| Compound | Case | Functional | Remark | log10(rate on TiSi2(001) / rate on SiO2) at 150 °C | log10(rate on TiSi2(001) / rate on SiO2) at 250 °C | log10(rate on TiSi2(001) / rate on SiO2) at 350 °C |
|---|---|---|---|---|---|---|
| bare C54-TiSi2(001) substrate against an amorphous SiO2 substrate with 4.1 × 10¹⁴ OH/cm² | initial uptake of HfCl4 after the inhibitor bis(dimethylamino)dimethylsilane (100 Pa; a layer with a one-molecule gap in each cell wherever it stays), p_precursor = 10 Pa | transition-state theory on r²SCAN+rVV10 (no better than guessing on published processes) | this method missed its lab check on sticking probabilities; first steps on ideal surfaces, not a film's selectivity; one patch of a glass that a learned potential made; the slab has a lower form; this approach missed its lab check on selectivity; uptake on SiO2 may be too high; uptake on TiSi2(001) may be too high | 0.1 | 0.5 | 1.1 |